* the reaction CH3CH(CH2)CH3* → CH3C(CH2)CH3* + H* on Al-terminated θ-CuAl2(001) precovered with 2.7 (Cp) per nm², 1.83 nm² cell: r2SCAN+rVV10//rev-vdW-DF2 (remark: the same calculation in rev-vdW-DF2 missed its lab check on clean surfaces' barriers; the layer rearranges into a higher form than its reference, and a lower one may exist; it binds differently on the clean surface; the clean surface's cell may differ in width) TS energy shift, covered minus clean surface, gas-referenced 1.20 eV